Computed values

Formula, Space group, Case, Method, Result
Sc5Bi4Se, "Immm, no. 71", -, r2SCAN, density 7.319 g/cm³; mean distance to the nearest neighbour 2.923 Å; lattice constant a 4.160 Å; lattice constant b 5.932 Å; lattice constant c 20.96 Å; mean distance from the Bi site to its 6 nearest neighbours 2.979 Å
CdGa4Se7, "C2/c, no. 15", -, r2SCAN, density 4.908 g/cm³; mean distance to the nearest neighbour 2.420 Å; lattice constant a 16.59 Å; lattice constant b 11.27 Å; lattice constant c 6.980 Å; β of the conventional cell 101.7 °
Nb3Co3Pt2, "Pmm2, no. 25", -, PBEsol, density 12.21 g/cm³; mean distance to the nearest neighbour 2.469 Å; lattice constant a 4.847 Å; lattice constant b 4.955 Å; lattice constant c 4.789 Å; mean distance from the Nb site to its 14 nearest neighbours 2.835 Å
MgPd4Zn2Ga, Amm2, -, r2SCAN, density 9.344 g/cm³; mean distance to the nearest neighbour 2.651 Å; lattice constant a 6.858 Å; lattice constant b 5.813 Å; lattice constant c 17.40 Å
ordered CaPb2Se1.5S1.5, "P2/m, no. 10", -, PBEsol, density 6.559 g/cm³; mean distance to the nearest neighbour 2.946 Å; lattice constant a 7.255 Å; lattice constant b 4.189 Å; lattice constant c 10.35 Å; β of the conventional cell 90.00 °
Re3S4Se2, "P3m1, no. 156", -, r2SCAN+D3(BJ), density 8.005 g/cm³; mean distance to the nearest neighbour 2.428 Å; lattice constant a 3.283 Å; lattice constant c 18.77 Å; mean distance from the Re site to its 6 nearest neighbours 2.429 Å
Mo3S4Te2, "P-3m1, no. 164", -, r2SCAN+rVV10, density 6.092 g/cm³; mean distance to the nearest neighbour 2.490 Å; lattice constant a 3.307 Å; lattice constant c 19.31 Å; mean distance from the Mo site to its first shell of neighbours 2.415 Å
NaScTe2, "P63/mmc, no. 194", -, PBEsol, density 4.709 g/cm³; mean distance to the nearest neighbour 2.992 Å; lattice constant a 4.163 Å; lattice constant c 15.19 Å; mean distance from the Te site to its 6 nearest neighbours 3.069 Å
HfWO4, "I-4m2, no. 119", -, r2SCAN, density 9.456 g/cm³; mean distance to the nearest neighbour 2.013 Å; lattice constant a 4.006 Å; lattice constant c 9.330 Å; mean distance from the W site to its 6 nearest neighbours 2.030 Å
SrBaZrVO6, "F-43m, no. 216", -, r2SCAN, density 5.870 g/cm³; mean distance to the nearest neighbour 2.137 Å; lattice constant a 8.062 Å; mean distance from the Ba site to its 12 nearest neighbours 2.851 Å
Pb2CdSnTe4, "P-1, no. 2", -, r2SCAN, density 7.371 g/cm³; mean distance to the nearest neighbour 3.150 Å; lattice constant a 9.016 Å; lattice constant b 9.016 Å; lattice constant c 9.019 Å
Cu2ZrSe2Te, "Imm2, no. 44", -, r2SCAN, density 5.629 g/cm³; mean distance to the nearest neighbour 2.465 Å; lattice constant a 4.136 Å; lattice constant b 12.20 Å; lattice constant c 5.892 Å; mean distance from the Zr site to its 4 nearest neighbours 2.668 Å
MnIrCoSn, "F-43m, no. 216", [110] axis strained uniaxially by +2%, PBEsol, density 12.30 g/cm³; mean distance to the nearest neighbour 2.632 Å; shortest distance from Mn to its first shell of neighbours 2.629 Å; longest distance from Mn to its first shell of neighbours 2.674 Å; mean transverse strain -0.658 %
ordered MgS0.25Se0.25Te0.5, "C2/m, no. 12", -, r2SCAN, density 4.274 g/cm³; mean distance to the nearest neighbour 2.758 Å; lattice constant a 13.26 Å; lattice constant b 3.990 Å; lattice constant c 6.913 Å; β of the conventional cell 100.1 °
InAlS2, I-42d, -, r2SCAN+rVV10, density 3.540 g/cm³; mean distance to the nearest neighbour 2.471 Å; lattice constant a 6.875 Å; lattice constant c 8.174 Å; shortest distance from In to another atom 3.120 Å
HfNbSi2C4, P3m1, -, r2SCAN, density 6.153 g/cm³; mean distance to the nearest neighbour 1.968 Å; lattice constant a 3.272 Å; lattice constant c 10.93 Å; mean distance from the Nb site to its 4 nearest neighbours 2.062 Å